In-Ga-Zn oxide (amorphous, 2:3:1 metal atomic ratio), O atom (neighbours Ga at 1.87 Å (which has 4 O), Ga at 1.96 Å (4 O), In at 2.18 Å (5 O); 2.03 Å from the defect) at an O vacancy holding one H (charge +1; as H on metal; the missing O was bonded to 1 In, 2 Ga and 1 Zn; nearest metals Ga at 2.0 Å, Ga at 2.2 Å, Zn at 2.2 Å, In at 2.6 Å and Ga at 2.9 Å); HSE06 on r2SCAN geometries (remark: such values missed their lab check; a learned potential made the glass; includes a lasting rearrangement of the glass); quadrupole coupling C_Q of ¹⁷O 6.02 MHz; field-gradient asymmetry η 0.24
amorphous InGaZnO4 (cooled at 270 K/ps), O atom (bonded to 1 In and 3 Zn; 3.17 Å from the defect) at an O vacancy holding one H (charge +1; as H on metal; the missing O was bonded to 2 In and 1 Ga; nearest metals Ga at 1.9 Å, In at 2.3 Å, In at 2.6 Å, Zn at 2.8 Å and In at 3.1 Å); LAK on r2SCAN geometries (remark: such values missed their lab check; a learned potential made the glass; the sign means little, as η is near 1); quadrupole coupling C_Q of ¹⁷O -2.33 MHz
Ga2O3 in the amorphous state, O atom (bonded to 3 Ga at 1.87 to 1.96 Å), non-defective cell, melt-quench realization 2; LAK on r2SCAN geometries (remark: such values missed their lab check; a learned potential made the glass); quadrupole coupling C_Q of ¹⁷O 5.23 MHz
In-Ga-Zn oxide (amorphous, 4:1:1 metal atomic ratio), O atom (bonded to 2 In and 1 Ga at 1.91 to 2.13 Å), non-defective cell, melt-quench realization 4; LAK on r2SCAN geometries (remark: such values missed their lab check; a learned potential made the glass); quadrupole coupling C_Q of ¹⁷O 4.29 MHz